Task: estimate the ωB97X-D3(BJ) result for the gas-phase oxidative addition Pt(CH3)2(CO) + HI → PtH(CH3)2I(CO).
Answer: net charge on the Pt atom in reactant 1 by Hirshfeld partitioning 0.26 e, R_I–H (reacting bond in reactant 2) 1.61 Å, Mayer bond order of the reacting I-H bond in the second reactant 0.99 and iodine partial charge in reactant 2 (Hirshfeld scheme) -0.06 e

Q: What does ωB97X-D3(BJ) give for the oxidative addition Pt(CH<sub>3</sub>)<sub>2</sub>(g) + GeH<sub>4</sub>(g) → PtH(GeH<sub>3</sub>)(CH<sub>3</sub>)<sub>2</sub>(g)?
A: The net charge on the Pt atom in reactant 1 by Hirshfeld partitioning is 0.17 e, the R_Ge–H (reacting bond in reactant 2) is 1.53 Å, the Mayer bond order of the reacting Ge-H bond in the second reactant is 0.96 and the germanium partial charge in reactant 2 (Hirshfeld scheme) is 0.24 e.